AlN in P63mc, C on Al's site at the threading edge (a-type) dislocation, Burgers vector 1/3⟨11-20⟩, line along [0001], glide plane (1-100), core structure: 4 ring, one defect per 10.0 Å of line | HSE06 on r2SCAN geometries (remark: the same calculation in r2SCAN missed its lab check in Si; the clean core has a lower form, which was corrected for; the core shifts or is rebuilt, so it depends on the defects' spacing) | segregation energy to the dislocation for charge state +1, sign chosen so that positive means attraction 5.22 eV | segregation energy to the dislocation for charge state 0, sign chosen so that positive means attraction 5.63 eV
cubic ZrC in Fm$\bar{3}$m, fluorine trapped by the carbon vacancy | RPBE on rescaled r2SCAN geometries (remark: not checked against measurements) | log10 of the vacancy-to-host-atom ratio at which half of the fluorine is trapped at 100 °C -50.4 | log10 of the vacancy-to-host-atom ratio at which half of the fluorine is trapped at 400 °C -27.5 | log10 of the vacancy-to-host-atom ratio at which half of the fluorine is trapped at 800 °C -16.9
heavily doped BAs (F-43m) with 1.56% substitution of B by Si ([Si] = 5.7×10²⁰ cm⁻³), periodic dopants in the neutral charge state, lattice vectors of the r2SCAN-relaxed undoped host, spin-orbit effects omitted | HSE06 on r2SCAN geometries (remark: not checked against measurements) | rms electron–impurity matrix element times supercell volume at momentum transfer 0.66 Å⁻¹, 0.01 eV from the band edge 29 eV Å³
pristine Mo(110), C atom (in C14H20HfO; bonded to H and 2 C, and to 2 Mo of the surface; one of 3 alike) of reacted Hf(MeCp)2Me(OMe) (rearranged), at a coverage of 0.65/nm² | RPBE ΔSCF on r2SCAN+rVV10 geometries (remark: not checked against measurements; other products may be lower) | core-level C 1s binding-energy shift (relative to C bonded to H, 2 C and Hf in gaseous Hf(MeCp)2Me(OMe), a weighted mean over 8 such atoms, after adding the adsorbate-free surface's work function) -1.13 eV